Simulation summary

CuScF2Br2 [P4mm] (on the lattice of CuScF2Cl2) was studied in BLYP, where its D(E) averaged from about 0.2 eV below to about 0.2 eV above E_F equals 0.129 states/eV per atom.
TaReS3Te [P3m1] was studied in optB88-vdW, where its D(E) averaged from about 0.2 eV below to about 0.2 eV above E_F equals 0.639 states/eV per atom.
WRe [Cmmm] (+2% biaxial strain in the (100) plane) was studied in DFT (PBE), where its D(E) averaged from about 0.2 eV below to about 0.2 eV above E_F equals 0.876 states/eV per atom, its mean Fermi velocity ⟨v_F⟩ equals 6.498 10⁵ m/s, its E(ε) − E(0) equals 16.66 meV/atom and its direction-averaged in-plane stress σ_ip (positive for tension) equals 8.206 GPa.
As measured, KFeSe2 (C2/c) has an ordered moment of 3 μB (for Fe, moment perpendicular to chain). Within DFT (PBE), KFeSe2 [C2/c] (remark: not the ground state) is found to have a D(E) averaged from about 0.2 eV below to about 0.2 eV above E_F of 0.437 states/eV per atom, a spin polarisation in the vicinity of the Fermi level of 51.32 % and a maximum spin magnetic moment on a single atom of 2.460 μB.
BiSbO4 [P-4m2] (at 8 GPa) was studied in PBE+D3 (remark: doubtful), where its D(E) averaged from about 0.2 eV below to about 0.2 eV above E_F equals 0.188 states/eV per atom.
Within r2SCAN meta-GGA, Mn3Rh2Al3 [P-6m2] is found to have a D(E) averaged from about 0.2 eV below to about 0.2 eV above E_F of 0.256 states/eV per atom, a spin polarisation in the vicinity of the Fermi level of 80.17 % and a maximum spin magnetic moment on a single atom of 3.873 μB.
TiPtSSe3 [P3m1] was studied in PBE+D3(BJ), where its D(E) averaged from about 0.2 eV below to about 0.2 eV above E_F equals 0.310 states/eV per atom.
Within r2SCAN meta-GGA, PtPdSi2 [Pmn21] (-1.5% uniaxial strain along [100]) is found to have a D(E) averaged from about 0.2 eV below to about 0.2 eV above E_F of 0.264 states/eV per atom, an E(ε) − E(0) of 1.324 meV/atom and a σ (uniaxial, tension positive) of -1.592 GPa.
TiWGa6 [C2/m] was studied in DFT-LDA, where its D(E) averaged from about 0.2 eV below to about 0.2 eV above E_F equals 0.291 states/eV per atom.
Within r2SCAN meta-GGA, CaInGe [P-62m] (remark: doubtful) is found to have a D(E) averaged from about 0.2 eV below to about 0.2 eV above E_F of 0.302 states/eV per atom.
Within DFT-LDA, B2NP [P-3m1] is found to have a D(E) averaged from about 0.2 eV below to about 0.2 eV above E_F of 0.098 states/eV per atom.
Within DFT (PBE), a sheet of TeMoO6 (+3% biaxial strain in its plane) is found to have a D(E) averaged from about 0.2 eV below to about 0.2 eV above E_F of 0.307 states/eV per atom, an E(ε) − E(0) of 11.29 meV/atom and a mean in-plane stress (σ_xx + σ_yy)/2 (negative in compression) of 2.438 N/m.
WRh3 [P63/mmc] (+2% biaxial strain in the (0001) plane, other dimensions held) was studied in DFT (PBE), where its D(E) averaged from about 0.2 eV below to about 0.2 eV above E_F equals 0.794 states/eV per atom and its direction-averaged in-plane stress σ_ip (positive for tension) equals 11.41 GPa.
Zn3GaPAs2 [P-6m2] was studied in DFT (PBEsol), where its D(E) averaged from about 0.2 eV below to about 0.2 eV above E_F equals 0.529 states/eV per atom.
Within DFT (PBE), Au4TiS4 [I-42m] (remark: doubtful) is found to have a D(E) averaged from about 0.2 eV below to about 0.2 eV above E_F of 0.039 states/eV per atom.
Within revPBE, Mg2PdAl [F-43m] (on the lattice of Li2PdAl) is found to have a D(E) averaged from about 0.2 eV below to about 0.2 eV above E_F of 0.236 states/eV per atom and a mean Fermi velocity ⟨v_F⟩ of 10.34 10⁵ m/s.
Within LAK, SrPbSn2Se6 [P4/mmm] is found to have a D(E) averaged from about 0.2 eV below to about 0.2 eV above E_F of 0.369 states/eV per atom.
Within DFT (PBEsol), a sheet of TiGePTe2 (+2% biaxial strain in its plane) is found to have a D(E) averaged from about 0.2 eV below to about 0.2 eV above E_F of 0.426 states/eV per atom, an E(ε) − E(0) of 5.499 meV/atom and a mean in-plane stress (σ_xx + σ_yy)/2 (negative in compression) of 1.942 N/m.
Within DFT (PBE), ZrMoC2 [R-3m] (-1.2% uniaxial strain along [0001]) is found to have a D(E) averaged from about 0.2 eV below to about 0.2 eV above E_F of 0.338 states/eV per atom, a mean Fermi velocity ⟨v_F⟩ of 4.817 10⁵ m/s, an E(ε) − E(0) of 2.296 meV/atom and a σ (uniaxial, tension positive) of -5.216 GPa.
Within r2SCAN meta-GGA, Ge3Sn [C2/m] is found to have a D(E) averaged from about 0.2 eV below to about 0.2 eV above E_F of 0.019 states/eV per atom.
PtGe [P63mc] was studied in WC, where its D(E) averaged from about 0.2 eV below to about 0.2 eV above E_F equals 0.420 states/eV per atom and its mean Fermi velocity ⟨v_F⟩ equals 3.925 10⁵ m/s.
CrTiHfN3 [P3m1] was studied in r2SCAN meta-GGA, where its D(E) averaged from about 0.2 eV below to about 0.2 eV above E_F equals 0.336 states/eV per atom, its spin polarisation in the vicinity of the Fermi level equals -5.07 % and its maximum spin magnetic moment on a single atom equals 2.486 μB.
Within DFT (PBE), MnCoAlSi [F-43m] (+1.5% uniaxial strain along [111]) (remark: doubtful) is found to have a D(E) averaged from about 0.2 eV below to about 0.2 eV above E_F of 0.744 states/eV per atom.
Sn2Si3CGe4 [Imm2] (+2% biaxial strain in the (001) plane, other dimensions held) was studied in r2SCAN meta-GGA, where its D(E) averaged from about 0.2 eV below to about 0.2 eV above E_F equals 0.097 states/eV per atom, its E(ε) − E(0) equals 9.360 meV/atom and its direction-averaged in-plane stress σ_ip (positive for tension) equals 3.473 GPa.
Within LAK, Pb2SnGe [P-4m2] (-2% uniaxial strain along [110]) is found to have a D(E) averaged from about 0.2 eV below to about 0.2 eV above E_F of 0.202 states/eV per atom, a mean Fermi velocity ⟨v_F⟩ of 6.361 10⁵ m/s, an E(ε) − E(0) of 1.124 meV/atom and a σ (uniaxial, tension positive) of -0.514 GPa.
Within r2SCAN+rVV10, Cs2AgTiF6 [Fm-3m] (remark: doubtful: the average over energy may be far from the value at the Fermi level itself, and can even change the other way) is found to have a D(E) averaged from about 0.2 eV below to about 0.2 eV above E_F of 0.768 states/eV per atom.
Within r2SCAN meta-GGA, Mo2CuCo [P3m1] (remark: doubtful: the average over energy may be far from the value at the Fermi level itself, and can even change the other way) is found to have a D(E) averaged from about 0.2 eV below to about 0.2 eV above E_F of 0.703 states/eV per atom.
hcp Os was studied in DFT (PBEsol), where its D(E) averaged from about 0.2 eV below to about 0.2 eV above E_F equals 0.585 states/eV per atom, its mean Fermi velocity ⟨v_F⟩ equals 8.046 10⁵ m/s, its isotropically averaged Drude plasma energy equals 8.613 eV, its Drude plasma frequency for light polarized in the basal plane equals 8.116 eV, its c-axis unscreened plasma energy equals 9.530 eV and its direction-averaged resistivity scaling figure of merit (ρ_0λ) equals 5.484 10⁻¹⁶ Ω m².
Sn4PbSi3 [Pmm2] (on the lattice of Sn4GeSi3) was studied in r2SCAN meta-GGA, where its D(E) averaged from about 0.2 eV below to about 0.2 eV above E_F equals 0.070 states/eV per atom.
Within DFT (PBE), HfTi3Si4 [Pmmm] (-0.5% biaxial strain in the (001) plane) is found to have a D(E) averaged from about 0.2 eV below to about 0.2 eV above E_F of 0.573 states/eV per atom, an E(ε) − E(0) of 0.474 meV/atom and a direction-averaged in-plane stress σ_ip (positive for tension) of -0.894 GPa.
Li3Ag3PAs [P3m1] was studied in RPBE, where its D(E) averaged from about 0.2 eV below to about 0.2 eV above E_F equals 0.035 states/eV per atom.
Within r2SCAN meta-GGA, TiNiCuZn [P4mm] is found to have a D(E) averaged from about 0.2 eV below to about 0.2 eV above E_F of 0.649 states/eV per atom and a mean Fermi velocity ⟨v_F⟩ of 3.438 10⁵ m/s.